Calculated properties

Compound & Space group & Method & Result \\
\hline
MnZr$_3$Hf$_3$Sb$_2$ & P$\bar{6}$2m & DFT (r2SCAN) & calculated band gap including spin-orbit coupling 0.00 eV \\
monoclinic Cu$_6$La & - & DFT (r2SCAN) & perceptual lightness L* 81; a* 1; colour coordinate b* 4; chroma (C*$_{ab}$) 4 \\